Within rev-vdW-DF2, NiCp(NO) adsorbed on Ni/Si-terminated NiSi(111) precovered with 5.2 Cl per nm² (in-plane cell area 1.16 nm²) (remark: the layer rearranges into a higher form than its reference, and a lower one may exist; the search may have missed a lower arrangement of the layer) is found to have a shortest Ni-Si distance (adsorbate Ni, surface Si) of 2.34 Å, a shortest N-Si distance (adsorbate N, surface Si) of 1.81 Å, a shortest N-Ni distance (adsorbate N, surface Ni) of 2.12 Å, a shortest O-Si distance (adsorbate O, surface Si) of 1.75 Å, a length of the longest Ni-C bond within the adsorbed species of 2.21 Å and a maximum C-C bond length within the adsorbate of 1.45 Å.